First-principles data

r²SCAN with the coupling to phonons predicts that BaCoRuP2 in I-4m2 has a Sommerfeld coefficient γ in r2SCAN, with any correction for spin-orbit coupling of 4.43 mJ/(mol K²).
a model fitted to full electron-phonon transport (PBEsol, on bands fitted to HSE06's) predicts that ZrCuSiAs-type LaZnAsO in P4/nmm has a peak power factor with electrons of 4 μW/(cm K²).
Boltzmann equation in r²SCAN+rVV10 gives Tl₂Cu₂SnS₄ in Ibam a mean width of the phonons, as a share of their frequency, at 300 K by the Boltzmann equation in r2SCAN of 49.92 %.
r²SCAN+U gives Gd₂Mo₄O₁₅ in P-1 a bulk modulus of 63 GPa.